Computed values

titanium vanadium oxide TiV2O6 [P4_2/mnm, tetragonal]; r2SCAN+U; largest atomic moment 0.83 μB; magnetisation 0.26 T; lead of parallel spins over the best other order 5 meV per magnetic atom
wurtzite indium phosphide; r2SCAN with independent particles and HSE06's gap, where absorption reaches 1 per μm; photon energy at which absorption reaches 1 per μm 1.75 eV